{"compound": "Al3GaN3Sb", "space_group": "P3m1, No. 156", "method": "BEEF-vdW", "E_f [eV/atom]": -0.88}
{"compound": "LaAl2Si2", "space_group": "P-3m1", "method": "DFT (LDA)", "E_f [eV/atom]": -0.43}
{"compound": "CsSSe2V", "space_group": "P-1, No. 2", "method": "DFT (r2SCAN)", "E_f [eV/atom]": -1.13}
{"compound": "AsCuSe", "space_group": "P-3m1, No. 164", "method": "PET-OMat-S (machine-learned potential)", "E_f [eV/atom]": -0.07}
{"compound": "AlPS3", "space_group": "C2/m", "method": "rVV10", "E_f [eV/atom]": -0.64}
{"compound": "LiGaSi2O6", "space_group": "C222", "method": "DFT (r2SCAN)", "E_f [eV/atom]": -2.74}
{"compound": "AlIn2N6Sc3", "space_group": "P-3m1, No. 164", "method": "r2SCAN+rVV10", "E_f [eV/atom]": -1.31}
{"compound": "AuBa2Mg", "space_group": "P4/mmm, No. 123", "method": "hybrid DFT (HSE06)", "E_f [eV/atom]": -0.35}